PET-OMat predicts that Cu3V2O8 (P-1) (temperature: 800) has a mean linear thermal expansion from 300 K to 800 K in dynamics under a universal potential of 83.4 10⁻⁶/K.
PET-MAD predicts that monoclinic NaRh$_2$AsO$_6$ (No. 12) (temperature: 800) has a mean linear thermal expansion from 300 K to 800 K in dynamics under a universal potential of 18.9 10⁻⁶/K and a largest less least expansion among the cell's axes, from 300 K to 800 K, in dynamics under a universal potential of 30.7 10⁻⁶/K.
PET-MAD gives RbK3Pd2C4 (P3m1) (temperature: 800) a mean linear thermal expansion from 300 K to 800 K in dynamics under a universal potential of 25.1 10⁻⁶/K and a largest less least expansion among the cell's axes, from 300 K to 800 K, in dynamics under a universal potential of 51.1 10⁻⁶/K.